formula; space group; system; method; remark; result; lab value
HfZrTiN3; I4mm, #107; neutral Hf-on-Ti antisite (HfTi), 30-atom supercell, elemental reference states; MACE-MPA-0 (machine-learned potential); -; formation energy -0.3 eV; -
ZrVWC2; R3m, #160; (11-20)-oriented surface, 6.2 Å thick; SevenNet-l3i5 (machine-learned potential); -; surface energy 3.0 J/m²; -
Ca3SiO; Imma, #74; -; DFT-PBEsol; -; calculated gap between filled and empty levels 0.000 eV; -
CoNi4Al5; P4/m, #83; -; DFT-PBE; without LO-TO splitting; highest zone-center phonon 352 cm⁻¹; -
YScIn2N4; R-3m, #166; (11-20)-oriented surface, 5.0 Å thick; DFT (LDA); -; work function 4.1 eV; -
SnMoS4; Cm, #8; ultrathin sheet, number of layers: 2; DFT (LDA); -; work function 6.0 eV; -
Au2In3Sb; R3m, #160; Cd at the In position (CdIn) (site 1 of 3), 1 out of 12; DFT-PBEsol; doubtful; density of states within about 0.4 eV of the Fermi level 0.327 states/eV per atom; -
MnFePt6; P4/mmm, #123; -; DFT-PBE; -; "lattice constant a 3.917 Å; lattice constant c 7.844 Å; density 17.68 g/cm³; mean distance to the nearest neighbour 2.759 Å; mean distance from Pt to its 12 nearest neighbours 2.771 Å"; -
Zr2CN; R-3m; Cl substituting for C, 1 in 8; DFT-r2SCAN; -; "lattice constant a 3.317 Å; lattice constant c 32.44 Å; mean distance from the doped site to its 6 nearest neighbours 2.540 Å; change in volume per atom 2.257 %"; -
SiGeCO6; P2, #3; -; DFT-PBEsol; doubtful: it includes the strain energy of another functional's geometry; formation energy -1.7 eV per atom; -
GaAl2; C2/m, #12; (100)-oriented surface, 21.1 Å thick; DFT-PBE; doubtful: it includes the strain energy of another functional's geometry; surface energy 0.6 J/m²; -
CuPt-ordered Ga2PAs; -; (11-20)-oriented surface, 6.0 Å thick; HSE06@PBE; -; ionization energy 5.6 eV; -
In4Ga2ScAlN8; C2, #5; -; r2SCAN+D3(BJ); -; formation energy -0.6 eV per atom; -
aluminum phosphide (AlP); R-3m, #166; (0001)-oriented surface, 19.7 Å thick; DFT-PBE; -; surface energy 1.4 J/m²; -
rocksalt ytterbium monosulfide; -; (001)-oriented surface, 14.1 Å thick; SCAN; 4f levels left out; electron affinity 3.0 eV; -
rutile HfO2; P42/mnm; (110) surface, 6.9 Å film; DFT-HSE06; -; calculated band gap 5.6 eV; bulk HfO2 (phase not stated): band gap 5.8 eV